formula	symmetry	system	functional	remark	result
Pb2ScTaO6	Pmm2	-	SCAN+rVV10	-	ΔEf -2.61 eV/atom
Tl2CdGeO4	I-4	-	DFT-LDA	-	hole effective mass mh* harmonically averaged over directions 1.245 m_0
HfSSe	-	2D sheet	HSE06@PBE	-	theoretical band gap 1.73 eV
TaNbFe4Pt2	P4/mmm	no spin	SCAN+rVV10	doubtful: it includes the strain energy of another functional's geometry	total energy with respect to the ferromagnetically initialised solution 313.7 meV per Fe atom